Task: estimate the optB88-vdW//rev-vdW-DF2 result for SiH4(a) → SiH3(a) + H(a) on the Mo(110) surface with a preadsorbed chlorine density of 8.9 atoms/nm² (lateral cell area: 1.12 nm²) (remark: the same calculation in rev-vdW-DF2 missed its lab check on clean surfaces' barriers; an adsorbed state may be short-lived; it may split as it lands; the layer rearranges into a higher form than its reference, and a lower one may exist; the barrier may be far too high, as the top wasn't joined to the reactant; getting through the layer probably has a higher barrier; no saddle, as the path falls straight to the products).
Answer: activation energy along the proposed path, from the adsorbed reactant 0.69 eV

Task: estimate the RPBE//rev-vdW-DF2 result for cleavage of bromine from surface-bound Al(C2H5)Br2, with Al(C2H5)Br and Br both staying adsorbed, on Al3Ta(110) terminated by aluminum (remark: no saddle was found on the path; the top lies below the separated reactants or products).
Answer: activation energy along the proposed path, from the adsorbed reactant 0.28 eV and highest energy on the proposed pathway, relative to the vapour-phase reactant -0.88 eV

Task: estimate the r2SCAN+rVV10//rev-vdW-DF2 result for the reaction Ta(N(CH3)2)4(NH)* → Ta(N(CH3)2)4* + NH* on N-terminated ε-TaN(10-11) (remark: the same calculation in rev-vdW-DF2 missed its lab check; no saddle was found on the path).
Answer: activation energy along the proposed path, from the adsorbed reactant 0.52 eV

Task: estimate the rev-vdW-DF2 result for the decomposition of chemisorbed or physisorbed AlHI to surface-bound AlI and H on Al/Sc-terminated Al3Sc(111) (remark: this method missed its lab check; no saddle, as the path falls straight to the products).
Answer: activation energy along the proposed path, from the adsorbed reactant 0.41 eV

Q: What does r2SCAN+rVV10//rev-vdW-DF2 give for the splitting of surface-bound NO into adsorbed nitrogen and oxygen atoms on Ir(211) (remark: the same calculation in rev-vdW-DF2 missed its lab check; a much lower path may exist; no saddle was found on the path)?
A: The activation energy along the proposed path, from the adsorbed reactant is 1.02 eV.

Q: What does optB88-vdW//rev-vdW-DF2 give for Cl loss from MoO2Cl2* to give MoO2Cl* and Cl* on the Si-terminated (112) facet of tetragonal-phase MoSi2 already covered by 8.1 Cl adatoms per nm² (lateral cell area: 1.24 nm²) (remark: the same calculation in rev-vdW-DF2 missed its lab check on clean surfaces' barriers; the surface itself rearranges; the layer rearranges into a higher form than its reference, and a lower one may exist; it may split as it lands; the layer has a lower arrangement that the search missed; may include a further rebuilding of the surface; no saddle was found on the path)?
A: The activation energy along the proposed path, from the adsorbed reactant is 0.41 eV.

Task: estimate the RPBE//rev-vdW-DF2 result for the elementary step Al(C2H5)2* + * → Al(C2H5)* + C2H5* on Al-terminated Al3Ti(110) (remark: no saddle, as the path falls straight to the products).
Answer: activation energy along the proposed path, from the adsorbed reactant 0.09 eV

Task: estimate the r2SCAN+rVV10//rev-vdW-DF2 result for the surface reaction Ti(NH)Cl(ads) → Ti(HCl)N(ads) on TiN(100) with N/Ti termination (remark: the same calculation in rev-vdW-DF2 missed its lab check; probably too high; no saddle, and the path may rise further; a reactant or product has no intact minimum).
Answer: activation energy along the proposed path, from the adsorbed reactant 3.20 eV

Q: What does RPBE//rev-vdW-DF2 give for the reaction SiHOH* → SiOH* + H* on Ru(0001) (remark: a bond is so stretched that an adsorbate may be little more than its pieces; no saddle was found on the path)?
A: The activation energy along the proposed path, from the adsorbed reactant is 0.00 eV.

Task: estimate the rev-vdW-DF2 result for the decomposition of SiHF3* into SiF3* and H* over Si/Ti-terminated TiSi2(131) in the C54 phase (lattice constants ordered a < b < c) (remark: this method missed its lab check; no saddle, as the path falls straight to the products).
Answer: activation energy along the proposed path, from the adsorbed reactant 0.07 eV and highest energy on the proposed pathway, relative to the vapour-phase reactant -1.20 eV

Task: estimate the optB88-vdW//rev-vdW-DF2 result for the dissociation of Ti(CH3C(CH2)CH3)(CH3)Cl2* into Ti(CH3)Cl2* and CH3C(CH2)CH3* on Al-terminated γ-TiAl(110) (remark: the same calculation in rev-vdW-DF2 missed its lab check; no saddle, as the path falls straight to the products).
Answer: activation energy along the proposed path, from the adsorbed reactant 0.16 eV

Task: estimate the rev-vdW-DF2 result for the reaction MoO2(NH)Cl2* → MoO2(HCl)NCl* on Mo/N-terminated β-Mo2N(001) (remark: this method missed its lab check; no saddle was found on the path; the top lies below the separated reactants or products).
Answer: activation energy along the proposed path, from the adsorbed reactant 1.21 eV